Computed values

crystal & space group & method & result \\
\hline
K2MgBrClI2 & #71 & LDA & maximum phonon frequency at Γ (simulation cell) 319.8 cm⁻¹; reciprocal of the direction-averaged inverse hole effective mass 1.084 m_0 \\
PtAu2Al & #140 & MACE-MPA-0 (machine-learned potential) & maximum phonon frequency at Γ (simulation cell) 270.0 cm⁻¹ \\
AuCNS & #58 & PET-OMAD-S+D3(BJ) (machine-learned potential) & maximum phonon frequency at Γ (simulation cell) 2174 cm⁻¹ \\
Ba4Tl3InBi4 & #8 & PBEsol & maximum phonon frequency at Γ (simulation cell) 111.9 cm⁻¹ \\